Simulation summary

* Mn2N (space group P63/mmc, no. 194): PET-OMat-S (machine-learned potential) G_Hill 188.8 GPa, Hill Young's modulus E_H 479.8 GPa, elastic modulus C11 609.9 GPa, elastic modulus C12 198.0 GPa, elastic modulus C13 212.8 GPa, elastic modulus C33 668.9 GPa